Calculated properties

## monoclinic ZrO2, Mo_i
HSE06 results
remark: a lower state may be missing; less sure for a partly filled d or f shell; the host's gap may be too narrow; this method missed its lab check
(2+/3+) thermodynamic transition level above the valence band edge: 2.84 eV
(2+/3+) thermodynamic transition level below the conduction band edge: 2.43 eV
(+/2+) thermodynamic transition level above the valence band edge: 3.43 eV
(+/2+) thermodynamic transition level below the conduction band edge: 1.84 eV
(0/+) thermodynamic transition level above the valence band edge: 4.25 eV
(0/+) thermodynamic transition level below the conduction band edge: 1.02 eV

## amorphous In-Ga-O with In:Ga = 1:1, O atom (bonded to 1 In and 2 Ga; 3.20 Å from the defect) at an O vacancy holding two H (charge 0; as two H on metals; the missing O was bonded to 1 In and 2 Ga; nearest metals Ga at 1.9 Å, Ga at 2.0 Å, In at 2.2 Å, In at 3.2 Å and Ga at 3.2 Å)
r²SCAN results
remark: such values missed their lab check; a learned potential made the glass
NQCC C_Q for ¹⁷O: 4.39 MHz
EFG asymmetry parameter η: 0.73

## Si-terminated hexagonal MoSi2(10-11) with adsorbed MoOBr
rev-vdW-DF2 results
d(Mo–O) in the adsorbate: 2.09 Å

## amorphous In-Zn-O with In:Zn = 5:1, O atom (bonded to 3 In and 1 Zn; 2.63 Å from the defect) at an O vacancy holding two H (charge 0; as two H on metals; the missing O was bonded to 4 In and 1 Zn; nearest metals Zn at 1.7 Å, In at 2.4 Å, In at 2.6 Å, In at 2.7 Å and In at 2.7 Å)
HSE06 on r2SCAN geometries results
remark: such values missed their lab check; a learned potential made the glass
NQCC C_Q for ¹⁷O: -1.72 MHz

## dissociative ionization of gas-phase AlCl(OSiH3) by electron impact to give Al(OSiH3)⁺ + Cl + 2e⁻
B2GP-PLYP-D3(BJ)//ωB97X-D3(BJ) results
remark: not checked against measurements
thermodynamic threshold (T = 0 K): 11.75 eV

## amorphous Al2O3 with 7.2 OH per nm², surface O atom (bonded to 3 Al; accepting an H bond from O; 2.9 Å below the adsorbate-free surface's top heavy atom) beside intact adsorbed TiBr4, coverage 0.90 per nm²
r2SCAN+rVV10 results
remark: one small patch, and a learned potential made the glass; the surface is metastable, as it has a lower form; partly dissociated, with a bond stretched by over 18%; a bond of the surface opens
smallest bonded O–Al distance: 1.80 Å
maximum bond distance r_max(O–Al): 1.92 Å
d(H···A) of the H-bond accepted from O: 1.62 Å

## InGaZnO4 (P2/m), Fe_Ga, Ga and Zn ordered in rows, charge 0, spin 5/2, about Cs symmetry, nucleus: Zn with 4 O at 1.97 to 2.00 Å, 3.32 Å from the atom with the most spin, mean of 2 alike
HSE06 results
remark: the isotropic part lacks core polarization
⁶⁷Zn A-tensor principal value closest to zero: 0.73 MHz
intermediate-magnitude principal value of the ⁶⁷Zn hyperfine tensor: 0.94 MHz
principal component of A(⁶⁷Zn) with the largest absolute value: 1.52 MHz

## a Si dangling bond (backed by three Si) near the interface of HfSiO4 on Si(001), 0.5 Å into the Si from interface 2, the lower (001) face of Si against HfSiO4, total charge +1, reaction: Si-H + H on an anion → bare Si + H2
HSE06 results
remark: one path at one site in one model; the H2 is bound to the site; the reactants have a lower arrangement; this method missed its lab check
relative energy of the initial configuration (zero: isolated neutral dangling bond + gaseous H2 + hole at the top of the Si valence band): -1.34 eV

## 4H-SiC (P63mc), La_C, site 2b, first shell 4 × Si at 1.88 Å on average, in the dopant's best-case growth limit, with La at -1.03 eV and C at -0.01 eV versus their elemental reference phases
r2SCAN with HSE06 band edges results
remark: not converged with the cell's size; an unsure finite-size correction; not checked against measurements
E_f(q = +4, E_F = E_VBM): 7.92 eV
E_f(q = +3, E_F = E_VBM): 8.42 eV

## gas-phase ion-pair formation e⁻ + SnMe3Et → SnMe3⁻ + C2H5⁺ + e⁻
ωB97M-V//ωB97X-D3(BJ) results
remark: not checked against measurements
thermodynamic threshold (T = 0 K): 9.23 eV

## amorphous multicomponent oxide with In, Ga and Zn cations in a mole ratio of 1:3:2, O atom (bonded to 2 In, 1 Ga and 1 Zn; 3.35 Å from the defect) at interstitial H (charge -1; as a hydroxyl; nearest metals Zn at 2.6 Å, Ga at 2.6 Å, Ga at 2.7 Å, In at 3.3 Å and In at 3.3 Å)
r²SCAN results
remark: not checked against measurements; a learned potential made the glass; metals trap two of the electrons, and in HSE06 such forms are almost never as stable as charge +1; without the cell's charged background, about 0.2 eV higher per unit of positive charge; with the core hole its sign may differ
O 1s binding energy shift in the initial-state approximation, relative to the O mean in the pristine film: -0.09 eV
ΔE_B(O 1s, initial state) with respect to the same site in the defect-free cell: -0.06 eV

## amorphous multicomponent oxide with In, Ga and Zn cations in a mole ratio of 5:1:3, O atom (bonded to 4 In; 2.78 Å from the defect) at interstitial H (charge -1; as a hydroxyl; nearest metals Ga at 2.4 Å, In at 2.4 Å, In at 2.7 Å, Ga at 2.9 Å and In at 2.9 Å)
r²SCAN results
remark: such values missed their lab check; a learned potential made the glass; the structure isn't a minimum in HSE06; metals trap two of the electrons, and in HSE06 such forms are almost never as stable as charge +1; includes a lasting rearrangement of the glass
NQCC C_Q for ¹⁷O: -1.50 MHz
EFG asymmetry parameter η: 0.59

## COOH* on Si-terminated NbSi2(10-12)
optB88-vdW//rev-vdW-DF2 results
remark: the same calculation in rev-vdW-DF2 missed its lab check
formation energy referenced to gas-phase H2O, CH4 and H2: 1.14 eV

## clean Si(001)-2×1, reaction GeH4(g) → GeH3* + H* (dissociative adsorption) at neighbouring atoms of two dimers in one row (bare Si and bare Si), 2.36 nm² cell
rev-vdW-DF2//r2SCAN+rVV10 results
remark: not checked against measurements
adsorption energy before reaction (negative if bound): -0.40 eV
reaction energy ΔE, separated reactants → product, at the most favorable site found: -1.86 eV

## Mo substituting for one Co atom at a depth of 0.7 Å in Si-terminated CoSi2(111)
r2SCAN+rVV10 on rescaled rev-vdW-DF2 geometries results
remark: the same calculation in rev-vdW-DF2 missed its lab check on pure metals; the thin clean slab is slightly more stable with its upper planes slid; reference state: a whole plane shifted sideways, so it may depend on the slab's size
solute segregation energy (zero at the corresponding site 3.8 Å deep, negative where this site is more stable): -0.76 eV

## Ga2O3 in the amorphous phase, O atom (bonded to 3 Ga; 2.93 Å from the defect) at an O vacancy (charge +2; the missing O was bonded to 3 Ga; nearest metals Ga at 2.0 Å, Ga at 2.1 Å, Ga at 2.7 Å, Ga at 3.0 Å and Ga at 3.0 Å)
r²SCAN results
remark: not checked against measurements; a learned potential made the glass; without the cell's charged background, about 0.2 eV higher per unit of positive charge; with the core hole its sign may differ
O 1s binding energy shift in the initial-state approximation, relative to the O mean in the pristine film: 0.42 eV
ΔE_B(O 1s, initial state) with respect to the same site in the defect-free cell: 0.32 eV

## an O vacancy near the interface of amorphous HfO2 on amorphous In3GaZn2O8, 2.8 Å into the amorphous In3GaZn2O8 from interface 2, total charge +2, reaction: H in the O vacancy + H on a nearby anion → the vacancy + H2
r²SCAN results
remark: one path at one site in one model; the reactants have a lower arrangement; not checked against measurements
E_TS − E_IS: 0.54 eV
reaction energy: 0.47 eV

## wurtzite AlN (P63mc), K on Al's site, in its lowest form at each charge
HSE06 results
remark: not checked against measurements
variation in defect formation energy with Fermi level at the top of the valence band, charge state -2, isotropic volume change of -1.5%: 343 meV
variation in defect formation energy with Fermi level at the top of the valence band, charge state -2, isotropic volume change of +1.5%: -340 meV
change in defect formation energy at -2% biaxial strain in the (001) plane for charge state -2, with the Fermi level at the VBM: 1054 meV
change in defect formation energy at +2% biaxial strain in the (001) plane for charge state -2, with the Fermi level at the VBM: -1156 meV
change in defect formation energy at -1% strain under uniaxial stress along [100] for charge state -2, most favorable orientation, Fermi level at the VBM: 200 meV
change in defect formation energy at +1% strain under uniaxial stress along [100] for charge state -2, most favorable orientation, Fermi level at the VBM: -209 meV

## amorphous Ga-Zn-O with Ga:Zn = 1:2, O atom (bonded to 1 Ga and 2 Zn; 3.78 Å from the defect) at an O vacancy (charge +2; the missing O was bonded to 1 Ga and 3 Zn; nearest metals Ga at 2.1 Å, Zn at 2.2 Å, Zn at 2.4 Å, Zn at 3.1 Å and Zn at 3.1 Å)
r²SCAN results
remark: such values missed their lab check; a learned potential made the glass; the sign means little, as η is near 1
NQCC C_Q for ¹⁷O: -4.73 MHz
EFG asymmetry parameter η: 0.97

## m-HfO2(010) with TiN(001) top and bottom electrodes, O atom (bonded to 2 Hf at 1.96 to 1.99 Å and 1 Ti at 2.06 Å; 2.0 Å into the monoclinic HfO2(010) from the electrode's outer plane) in a stack
LAK ΔSCF on r2SCAN geometries results
remark: atoms' shifts narrowly missed their lab check; one small model of the interface; the stack has a lower, rebuilt form; the shift's zero is unsure by a few tenths of an eV
O 1s binding energy shift relative to the average in monoclinic HfO2(010) at 3 to 5.5 Å from the metal: -0.32 eV

## C_i at the bcc Mo Σ33 (-2 -13 5)/(-3 -3 2) asymmetric boundary (33.6°), MLIP stability rank 8/76 (rank 1 most stable), solute coverage 0.72 atoms/nm²
r2SCAN + Landauer transport results
remark: this method missed its lab check on pure metals' clean boundaries
Δγ_GB (specific resistance change from the clean GB): 0 fΩ m²
resistance-area product: 0.839 fΩ m²
mean electron reflectance with the (-2 -13 5) grain as the incident side: 50.8 %
mean electron reflectance with the (-3 -3 2) grain as the incident side: 50.1 %
G/A (Landauer): 0.6016 ×10¹⁵ S/m²

## isolated system of one neutral chlorine atom and one neutral barium atom, pair energy minus the sum of the isolated-atom energies, lowest state found
scalar-relativistic CCSD(T) results
remark: not checked against measurements
V(r = 0.4 Å): 3038.9 eV
V(r = 0.45 Å): 2215.1 eV
V(r = 0.5 Å): 1662.8 eV
V(r = 0.6 Å): 966.2 eV
V(r = 0.7 Å): 586.1 eV
V(r = 0.8 Å): 382.0 eV

## Sc-doped tetragonal (P42/nmc) HfO2 with Sc on 6.25% of cation sites and compensating vacancies on 1.56% of O sites, -2% biaxial strain relative to the polar phase's (001) plane, lowest-energy orientation for this phase, one Hf30Sc2O63 SQS cell
r2SCAN+rVV10 results
remark: this method missed its lab check
mean static relative permittivity at constant strain: 42.1
out-of-plane static dielectric constant (constant strain, c axis in plane): 60.6
smallest eigenvalue of the static ε_r tensor at zero strain change: 17.9
intermediate principal static κ at fixed strain: 45.8
highest principal static k value at fixed strain: 62.6

## amorphous SiO2 with a methylated surface, used as a model of SiOCH, having 2.8 Si-CH3 and 1.4 OH per square nanometer, SiH2I2 adsorbed, at a gas pressure of 10 Pa, in a 1.45 nm² simulation cell
transition-state theory on optB88-vdW//r2SCAN+rVV10 results
remark: not checked against measurements; one patch of a glass that a learned potential made; the slab may have a lower form
log10 of the fractional coverage of physisorbed or chemisorbed intact molecules in equilibrium with the gas at 250 °C, not counting reactions: -6.4